Computed values

thermal ALD of TiN on N/Ti-terminated TiN(100) from TiCpCl3, then (CH3)3CNH2, doses: 10 Pa for 2 s then 100 Pa for 10 s, with 5 s purges / a mean-field microkinetic model on RPBE//rev-vdW-DF2 (worse than guessing on published processes) (remark: this model missed its lab check; the model lacks some of a nitride's states, so a lack of growth may be false; the model has no sink for the precursor's carbon, so any that stays limits growth; no growth of TiN; that may be false, as this functional puts deposition too far uphill) / net N GPC at 100 °C: 0.00 atoms/nm² / net Ti GPC at 100 °C: 0.00 atoms/nm² / net N GPC at 200 °C: 0.00 atoms/nm² / net Ti GPC at 200 °C: 0.00 atoms/nm² / net N GPC at 300 °C: 0.00 atoms/nm² / net Ti GPC at 300 °C: 0.00 atoms/nm²
thermal ALD of TaN on N-terminated ε-TaN(10-11) from TaBr5, then NH3, doses: 10 Pa for 2 s then 100 Pa for 10 s, with 5 s purges / a mean-field microkinetic model on r²SCAN+rVV10//rev-vdW-DF2 (worse than guessing on published processes) (remark: this model missed its lab check; the model lacks some of a nitride's states, so a lack of growth may be false; no growth of TaN; that may be false, as this functional puts deposition too far uphill) / net N GPC at 100 °C: 0.019 atoms/nm² / net Ta GPC at 100 °C: 0.00 atoms/nm² / net N GPC at 200 °C: 0.00 atoms/nm² / net Ta GPC at 200 °C: 0.00 atoms/nm² / net N GPC at 300 °C: 0.00 atoms/nm² / net Ta GPC at 300 °C: 0.00 atoms/nm²